DFT results

When Pd12Pt6Sn (R-3) is calculated with DFT-r2SCAN, the electron occupation of the 4d subshell per palladium atom is 9.3, the mean energy of the filled palladium 4d states measured from the Fermi level is -2.71 eV, the electron occupation of the 5d subshell per platinum atom is 8.9, the mean energy of the filled platinum 5d states measured from the Fermi level is -3.02 eV, the electron occupation of the 5s subshell per tin atom is 1.3 and the mean energy of the filled tin 5s states measured from the Fermi level is -8.38 eV.

We ran DFT-r2SCAN on UPuRuPd (F-43m, no. 216) and found that its bare intraband plasma frequency ħω_p is 1.38 eV, its lowest bulk plasmon energy is 14.07 eV, its plasmonic quality factor −ε1/ε2 at 633 nm is 0.02, its absorptance averaged over the solar spectrum in the opaque limit is 34 %, its luminous transmittance of a 10 nm thick film is 10 % and its avg. Im ε_inter for λ from 800 to 2500 nm is 65.